Within TM, the (101) surface of Ta2Pt [I4/mmm] (13.7 Å film) is found to have a work function Φ of 4.35 eV.
The (0 0 1) face of tetragonal Y4Ge2N [I4/mmm] (film 15.1 angstroms in thickness) was studied in r2SCAN+rVV10, where its work function Φ equals 2.79 eV.